Simulation summary

Compound; Space group; Case; Theory; Result
ZnNi2MnO6; R3; -; r2SCAN+U; cell volume per atom 9.4 Å³ per atom
rhombohedral NaNi2S3; R-3m; -; r2SCAN; formation energy from the elements -0.67 eV atom⁻¹
cubic perovskite RbPaO3; -; spin polarization neglected; r2SCAN+rVV10; cell volume per atom 16.7 Å³ per atom
tetragonal cesium tetrafluoroargentate(III); I4/mcm; -; r2SCAN+rVV10; "crystallographic density D_x 4.50 g cm⁻³; formation energy with respect to competing phases 32 meV atom⁻¹; cohesive energy 3.18 eV atom⁻¹"
NaLiAu4; F-43m; -; phonons alone in PBEsol, at 300 K; electron λ_mfp(300 K) 13.4 nm
WSi2P4; P63/mmc; -; HSE06; theoretical bandgap 0.76 eV
YOBr; P4/nmm; -; r2SCAN+D4; "crystallographic density D_x 4.99 g cm⁻³; formation energy with respect to competing phases -98 meV atom⁻¹"
dolomite-type MgSn(BO3)2; -; -; r2SCAN+rVV10; net magnetic moment μ 0.00 μ_B/atom
Zn2TaN3; Cmc21; -; r2SCAN; formation energy from the elements -0.69 eV atom⁻¹
KBe2(CO3)2F; R3; -; r2SCAN; formation energy from the elements -2.17 eV atom⁻¹
tetragonal Sr2NiH6; I4/mmm; -; r2SCAN; formation energy from the elements -0.53 eV atom⁻¹
Bi2ClF; C2/m; -; optB86b-vdW; cell volume per atom 25.8 Å³ per atom
delafossite LaCuO2; R-3m; -; HSE06; static dielectric constant 11.7
monoclinic BaGeS3; P21/c; temperature: 300; Boltzmann equation in PET-MAD, on a structure that the potential relaxed and DFT didn't; "κ_C/(κ_P + κ_C) at 300 K (phonon BTE, ML potential) 25 %; τ_4ph⁻¹/τ_tot⁻¹ for heat-carrying phonons at T = 300 K (machine-learned potential, Boltzmann equation) 12 %; phonon mean free path at 50% cumulative lattice thermal conductivity at 300 K (BTE, machine-learning potential) 3.5 nm"
Th2BiSb; P4/mmm; -; r2SCAN; "phonon-limited resistivity at 300 K along the most conductive direction (r2SCAN) 26.93 uOhm cm; ρ_max/ρ_min over crystal directions in r2SCAN 1.01; electrical resistivity due to phonon scattering at 77 K, calculated with Ziman's formula and the r2SCAN functional 6.03 uOhm cm; temperature coefficient of resistivity (TCR) due to electron-phonon scattering at 300 K, calculated with r2SCAN 0.34 % per K; r2SCAN Drude scattering time τ at 300 K 8.4 fs; r2SCAN plasma frequency 4.65 eV"
Ba2Zn2I; R-3m; -; r2SCAN+rVV10; cell volume per atom 34.4 Å³ per atom
KSbO2; Ama2; -; HSE06; theoretical minimum direct band gap 4.28 eV
hexagonal La2Pt2I; P-6m2; -; r2SCANh; theoretical bandgap 0.00 eV
cubic ordered Rb0.5K0.5Cl; Fm-3m; -; r2SCAN+rVV10; formation energy from the elements -2.26 eV atom⁻¹
monoclinic hafnium carbodiimide; C2/m; -; r2SCAN; theoretical bandgap 2.63 eV
NiAs-type platinum monobismuthide; -; -; r2SCAN+rVV10; "photon-energy span of the hyperbolic band 0.00 eV; chroma √(a*² + b*²) 8; L* 86; a* 0.00; colour coordinate b* 8; smallest principal plasma frequency ħω_p 6.56 eV"
rhombohedral TlBrO3; R3m; -; r2SCAN; "crystallographic density D_x 6.21 g cm⁻³; formation energy with respect to competing phases 216 meV atom⁻¹; cohesive energy 2.61 eV atom⁻¹"
tetragonal Y2MgSi2; P4/mbm; -; r2SCAN; RMS Fermi velocity v_F,rms 4.69 10⁵ m/s
cubic Ag3VS4; P-43m; -; r2SCAN; theoretical bandgap 0.86 eV